DFT results

Calculations on HfTe5 (Cmcm) (scheme: MBD-FI, parts: layers) with HSE06 without dispersion (on r2SCAN+rVV10's structures) yield an exfoliation energy in HSE06 without a dispersion term of 0.0 meV/Å². Calculations on tetradymite Bi₂Te₂S (scheme: MBD-FI, parts: layers) with HSE06 without dispersion (on r2SCAN+rVV10's structures) yield an exfoliation energy in HSE06 without a dispersion term of 0.7 meV/Å². With HSE06 without dispersion (on r2SCAN+rVV10's structures), we obtain for Na₂Mg(SO₃)₂·2H₂O (P1̄) (scheme: MBD-FI, parts: layers) an exfoliation energy in HSE06 without a dispersion term of 18.8 meV/Å². With HSE06 without dispersion (on r2SCAN+rVV10's structures), we obtain for HfSe3 (P21/m) (scheme: MBD-FI, parts: layers) an exfoliation energy in HSE06 without a dispersion term of -1.5 meV/Å². Calculations on NaCHN4·H2O (Pmma) (scheme: MBD-FI, parts: layers) with HSE06 without dispersion (on r2SCAN+rVV10's structures) yield an exfoliation energy in HSE06 without a dispersion term of 40.4 meV/Å². With HSE06 without dispersion (on r2SCAN+D4's structures), we obtain for moncheite (platinum ditelluride) (scheme: MBD-FI, parts: layers) an exfoliation energy in HSE06 without a dispersion term of 3.2 meV/Å². With HSE06 without dispersion (on r2SCAN+D4's structures), we obtain for SbSe2 (C2/m) (scheme: MBD-FI, parts: layers) an exfoliation energy in HSE06 without a dispersion term of 2.0 meV/Å². With HSE06 without dispersion (on r2SCAN+rVV10's structures), we obtain for Al2CS (P-3m1) (scheme: MBD-FI, parts: layers) an exfoliation energy in HSE06 without a dispersion term of -2.4 meV/Å². Calculations on Nb₂NiSe₄ (P3̄m1) (scheme: MBD-FI, parts: layers) with HSE06 without dispersion (on r2SCAN+rVV10's structures) yield an exfoliation energy in HSE06 without a dispersion term of -1.0 meV/Å². With HSE06 without dispersion (on r2SCAN+U+rVV10's structures), we obtain for MnMoTeO6 (P21212) (scheme: MBD-FI, parts: layers) an exfoliation energy in HSE06 without a dispersion term of 2.6 meV/Å².